First-principles data

r2SCAN meta-GGA gives Sn$_6$SiO$_8$ [P6$_3$mc] (remark: doubtful: it includes the strain energy of another functional's geometry) a formation energy from the elements of -1.70 eV atom⁻¹. PET-OMat-S (machine-learned potential) gives BiAlPAs [Cc] a formation energy from the elements of -0.12 eV atom⁻¹. DFT (PBEsol) predicts that WC-type ZrTe has a formation energy from the elements of -1.01 eV atom⁻¹. MACE-MPA-0 (machine-learned potential) predicts that GaAl$_2$N$_3$ [Cm] (Cm ordering, 44% unlike pairs) has a formation energy from the elements of -1.15 eV atom⁻¹. r2SCAN meta-GGA predicts that In$_4$AlAs$_3$Sb$_2$ [Cm] (remark: doubtful: it includes the strain energy of another functional's geometry) has a formation energy from the elements of -0.34 eV atom⁻¹. DFT-LDA gives Sc$_2$Ru$_3$Ni$_3$C$_2$ [P$\bar{4}$m2] (remark: doubtful: it includes the strain energy of another functional's geometry) a formation energy from the elements of -0.28 eV atom⁻¹. DFT (PBE) predicts that NbTaAl$_{10}$ [P312] has a formation energy from the elements of -0.18 eV atom⁻¹. PET-OMAD-S (machine-learned potential) gives ZnPb$_4$Se$_4$S$_4$ [R3m] a formation energy from the elements of -0.15 eV atom⁻¹. r2SCAN meta-GGA gives Hg$_5$S$_4$Se [Imm2] (remark: doubtful: two programs disagree under PBEsol) a formation energy from the elements of -0.20 eV atom⁻¹. DFT (PBEsol) gives Au$_9$Ag$_2$NiIn$_3$ [P3m1] (remark: doubtful: it includes the strain energy of another functional's geometry) a formation energy from the elements of 0.02 eV atom⁻¹. DFT (PBEsol) predicts that YSc$_6$N$_7$ [R$\bar{3}$m] has a formation energy from the elements of -2.04 eV atom⁻¹. r2SCAN+rVV10 gives Al$_3$P$_2$As [Cc] (remark: doubtful: it includes the strain energy of another functional's geometry) a formation energy from the elements of -0.69 eV atom⁻¹.